First-principles data

With HSE06, we obtain for Hg4OF2 in I-42d a calculated bandgap of 1.9 eV.